Simulation summary

Compound  Space group  Method  Result
Cs4Au2HI  No. 63  r²SCAN+rVV10  average QTAIM atomic volume of Cs 37.0 Å³; average QTAIM atomic volume of Au 41.9 Å³; average QTAIM atomic volume of H 20.5 Å³; average QTAIM atomic volume of I 59.8 Å³
Pd8ZnSe2  No. 8  r²SCAN  average QTAIM atomic volume of Pd 16.1 Å³; average QTAIM atomic volume of Zn 12.0 Å³; average QTAIM atomic volume of Se 15.6 Å³